DFT results

formula  space group  case  method  result
hexagonal Zr₆BiSb  P6̄m2, No. 187  -  DFT (LDA)  calculated Eg 0.00 eV
rhombohedral ReMnPt₄Ga₂  R3̄m, No. 166  -  PET-OMat-S (machine-learned potential)  formation enthalpy -0.15 eV per atom
tetragonal TaNb₄VN₆  P4/mmm, No. 123  external pressure of 2.5 GPa  WC  near-Fermi-level density of states (DOS, window half-width ≈ 0.4 eV) 0.506 states/eV per atom; DOS spin polarization near EF 7.96 %; highest spin moment of any atom 1.005 Bohr magnetons
trigonal AlB₂PAs₂  P3m1, No. 156  -  DFT (r2SCAN)  electron band mass 0.36 m_e
trigonal Sn₂GeSe₃  P3̄m1, No. 164  shear strain of +4.5% between the [112̄0] and [0001] directions  DFT (r2SCAN)  calculated Eg 0.00 eV
FeCoPdRh  Pmmm  on the lattice of FeCoPdNi  DFT-PBE  near-Fermi-level density of states (DOS, window half-width ≈ 0.2 eV) 1.028 states/eV per atom; average Fermi velocity 3.173 10⁵ m/s; DOS spin polarization near EF 3.12 %; highest spin moment of any atom 2.693 Bohr magnetons
hexagonal Mn₆IrNi  P6̄m2, No. 187  -  PW91  volume 11.2 Å3/atom
orthorhombic Zr₃Ge₃N₈  Imm2, No. 44  uniaxial strain ε = +1% along [001]  MACE-MPA-0 (machine-learned potential)  volume 12.5 Å3/atom